formula & case & method & remark & result \\
\hline
methylated amorphous SiO$_{2}$ with 2.8 Si-CH$_{3}$/nm² and 1.4 OH/nm² (model of SiOCH) & reaction O-H* + MoO2Br2 → O-MoOBr2(OH)*, A = 1.45 nm² per cell & optB88-vdW//r²SCAN+rVV10 & r2SCAN+rVV10 missed its lab check on barriers; one patch of a glass that a learned potential made; the slab may have a lower form & barrier height measured from the adsorbed state 1.15 eV; transition-state energy relative to the separated reactants 0.29 eV \\
Si-monolayer-covered Ge(001)-(2×1), H-terminated except at the reaction site & reaction Cl* + H* → HCl(g) (recombinative desorption) with one atom from each of two neighbouring top atoms that aren't dimerised (SiH-Cl and SiH-H), A = 2.56 nm² per surface cell & HSE06-D3(BJ)//r²SCAN+rVV10 & r2SCAN+rVV10 missed its lab check on barriers; a lower path may exist & barrier height 2.20 eV; energy barrier of the reverse surface reaction, from adsorbed products 1.35 eV \\